Computed values

Q: What does r²SCAN give for HfTaN (space group C2/m)?
A: The mean imaginary dielectric constant ε₂ due to interband transitions at wavelengths of 800 to 2500 nm is 35.

Task: estimate the r²SCAN result for Ca2Bi2O2Se3 (space group C2/m).
Answer: mean atoms-in-molecules (AIM) basin volume for Ca 13.8 Å³, mean atoms-in-molecules (AIM) basin volume for Bi 23.0 Å³, mean atoms-in-molecules (AIM) basin volume for O 15.3 Å³ and mean atoms-in-molecules (AIM) basin volume for Se 34.5 Å³

Q: What does r²SCAN give for Si4 Ti2 Y1 (space group Immm)?
A: The ωp is 3.17 eV, the Fermi velocity vF (rms) is 3.66 ×10⁵ m/s, the λ × ρ0 is 20.0 ×10⁻¹⁶ Ω m², the lowest plasma frequency ωp is 2.76 eV, the highest plasma frequency ωp in any direction is 3.68 eV and the ρ × λ (best axis) is 15.4 ×10⁻¹⁶ Ω m².

Task: estimate the r²SCAN result for Co2 Fe1 Pd6 (space group C2/m).
Answer: rigidity modulus 60.7 GPa, Young's modulus of elasticity 163 GPa, negative ratio of transverse to axial strain 0.35, density 10.7 g/cm³, bulk modulus 175 GPa and universal elastic anisotropy index 1.6

Task: estimate the r²SCAN result for MnFe6Co2 (space group C2/m).
Answer: Co quadrupolar coupling constant CQ (absolute value) 14.1 MHz and position of the highest-frequency peak in the cobalt NQR spectrum 2.98 MHz

Task: estimate the r²SCAN result for Ca1 La1 (space group P4/nmm) (remark: metallic, and in good metals electrons carry most of the heat).
Answer: κe at room temperature (Wiedemann–Franz, PBEsol) 13 W m-1 K-1, K/μ 1.61, longitudinal wave speed cL 3.19 km s⁻¹, speed of sound (transverse waves) 1.86 km s⁻¹, mean sound speed 2.06 km s⁻¹, ΘD 178 K and minimum lattice contribution to the thermal conductivity 0.32 W m-1 K-1

Q: What does r²SCAN give for K2H(BH4) (space group Imm2)?
A: The electron effective mass me* along the c direction is 0.70 m₀, the electron effective mass along b is 1.1 m₀ and the conduction-band effective mass along a is 1.3 m₀.

Q: What does r²SCAN give for La2PdGe (space group P21/m)?
A: The CIELAB lightness is 75, the CIE a* is 0.00, the CIELAB yellow-blue coordinate b* is 4 and the C*ab is 4.

Task: estimate the r²SCAN result for Ce3ThO8 (space group Pm-3m).
Answer: closest Ce–O contact distance 2.37 Å and closest Th–O contact distance 2.40 Å

Task: estimate the r²SCAN result for Al1 Au1 Ca1 In1 (space group Amm2).
Answer: interband part of Im ε(ω) at a photon energy of 3 eV 15 and interband part of Im ε(ω) at a photon energy of 5 eV 4.5

Task: estimate the r²SCAN result for Zr2Pt2AlSb (space group I-42d).
Answer: B0 144 GPa

Q: What does r²SCAN give for F7 Sn1 Y1 (space group P2₁)?
A: The occupation n_4d per Y atom is 0.9, the band center ε_4d − E_VBM of occupied Y states is -2.37 eV, the occupation n_5s per Sn atom is 0.5, the band center ε_5s − E_VBM of occupied Sn states is -5.79 eV, the occupation n_5p per Sn atom is 0.6 and the band center ε_5p − E_VBM of occupied Sn states is -3.42 eV.